We ran PBE on HfCoSi (F-43m) and found that its elastic constant C11 is 248.0 GPa, its elastic constant C12 is 112.9 GPa, its elastic constant C44 is 40.36 GPa, its Poisson's ratio (Hill average) is 0.358, its longitudinal speed of sound in a polycrystal is 4.962 km/s and its transverse speed of sound in a polycrystal is 2.336 km/s.

When Ag₃La (Fm-3m) is calculated with PET-OMAD-S (machine-learned potential), the elastic constant C11 is 63.10 GPa, the elastic constant C12 is 65.75 GPa, the elastic constant C44 is -4.62 GPa and the highest zone-centre vibration of the computed cell is 130.5 cm⁻¹.